First-principles data

cubic C (Fd-3m, #227), substitutional Mg neighboring the vacancy, spin-3/2 defect with charge +1, near-C_2h configuration | DD-PBE0 on HSE06 geometries (remark: such values missed their lab check; a state with opposed spins is lower; the ground state is unsure; not corrected for spin contamination; values under 150 MHz may be the supercell's) | axial ZFS DSS from the spin-spin interaction alone: -744 MHz | absolute value of the rhombic ZFS parameter E (spin-spin part): 75 MHz
4H-SiC, B at the Si position neighboring Mg at the Si position, 4H, q = 0, S = 3/2, Si(k)–Si(k) sites, approx. C1 symmetry | DD-PBE0 on HSE06 geometries (remark: such values missed their lab check; the ground state is unsure; not corrected for spin contamination; values under 150 MHz may be the supercell's; D's sign means little) | axial ZFS DSS from the spin-spin interaction alone: -283 MHz | absolute value of the rhombic ZFS parameter E (spin-spin part): 80 MHz